{"formula": "SnLa3O2", "sg": "I4/mmm, No. 139", "xc": "MACE-MPA-0 (machine-learned potential)", "elastic constant C11 [GPa]": 69.44, "elastic constant C12 [GPa]": 130.8, "elastic constant C13 [GPa]": 37.02, "elastic constant C33 [GPa]": 129.3, "elastic constant C44 [GPa]": 11.35}
{"formula": "LaCuSO", "sg": "R3m", "xc": "DFT-PBEsol", "elastic constant C11 [GPa]": 108.3, "elastic constant C12 [GPa]": 50.78, "elastic constant C13 [GPa]": 57.76, "elastic constant C33 [GPa]": 168.9, "elastic constant C44 [GPa]": -3.79}
{"formula": "Tl6OSe2", "sg": "P-3m1, No. 164", "xc": "MACE-MPA-0 (machine-learned potential)", "elastic constant C11 [GPa]": 33.52, "elastic constant C12 [GPa]": 17.01, "elastic constant C13 [GPa]": 5.44, "elastic constant C33 [GPa]": 10.61, "elastic constant C44 [GPa]": 0.29}
{"formula": "LiInO2", "sg": "R-3m", "xc": "DFT (LDA)", "remark": "doubtful: the cell is unstable against strain in DFT", "elastic constant C11 [GPa]": 186.5, "elastic constant C12 [GPa]": 70.24, "elastic constant C13 [GPa]": 58.37, "elastic constant C33 [GPa]": 267.8, "elastic constant C44 [GPa]": -15.79}
{"formula": "Ag4Sc5Si", "sg": "P4/mmm, No. 123", "xc": "DFT-HSE06", "elastic constant C11 [GPa]": 91.33, "elastic constant C12 [GPa]": 97.50, "elastic constant C13 [GPa]": 71.44, "elastic constant C33 [GPa]": 114.9, "elastic constant C44 [GPa]": 37.62}
{"formula": "Ti2Cu6B", "sg": "Fm-3m", "xc": "PET-OMat-S (machine-learned potential)", "elastic constant C11 [GPa]": 165.4, "elastic constant C12 [GPa]": 120.1, "elastic constant C44 [GPa]": -98.47}
{"formula": "V6CrRu", "sg": "P4/mmm", "xc": "SevenNet-0 (machine-learned potential)", "elastic constant C11 [GPa]": 172.5, "elastic constant C12 [GPa]": 226.3, "elastic constant C13 [GPa]": 171.3, "elastic constant C33 [GPa]": 245.2, "elastic constant C44 [GPa]": -43.45}
{"formula": "Mg3Ag2P2Se", "sg": "P4/mmm", "xc": "SevenNet-l3i5 (machine-learned potential)", "elastic constant C11 [GPa]": 115.5, "elastic constant C12 [GPa]": 52.95, "elastic constant C13 [GPa]": 49.64, "elastic constant C33 [GPa]": 103.7, "elastic constant C44 [GPa]": -19.36}
{"formula": "LiZn2SbSe4", "sg": "I-42m", "xc": "MACE-MPA-0 (machine-learned potential)", "elastic constant C11 [GPa]": 47.48, "elastic constant C12 [GPa]": 31.06, "elastic constant C13 [GPa]": 30.34, "elastic constant C33 [GPa]": 52.75, "elastic constant C44 [GPa]": -5.51}
{"formula": "InPt7", "sg": "Fm-3m, No. 225", "case": "in the Hg7In lattice", "xc": "PET-OMat-S (machine-learned potential)", "elastic constant C11 [GPa]": -32.47, "elastic constant C12 [GPa]": -30.70, "elastic constant C44 [GPa]": -19.00}
{"formula": "TaNb3C3", "sg": "R3m, No. 160", "xc": "MACE-MPA-0 (machine-learned potential)", "elastic constant C11 [GPa]": 472.5, "elastic constant C12 [GPa]": 194.1, "elastic constant C13 [GPa]": 192.2, "elastic constant C33 [GPa]": 398.2, "elastic constant C44 [GPa]": -32.84}
{"formula": "CuRuSi2", "sg": "P4/mmm", "xc": "PET-OMat-S (machine-learned potential)", "elastic constant C11 [GPa]": 250.1, "elastic constant C12 [GPa]": 122.9, "elastic constant C13 [GPa]": 113.7, "elastic constant C33 [GPa]": 123.5, "elastic constant C44 [GPa]": -115.0}